PBE0 predicts that Al3B2As5 (space group Imm2) has a volume per atom of 18.8 Å³ per atom.
GGA-PBEsol gives KAg2SbSe3S (space group Cm) a volume per atom of 26.9 Å³ per atom.
optB88-vdW predicts that Y6P3Te2S (space group C2/m) has a volume per atom of 24.7 Å³ per atom.
r2SCAN-L gives Mo2IrRh (space group P4/mmm) (+2.4% equibiaxial strain in (001)) a volume per atom of 15.3 Å³ per atom.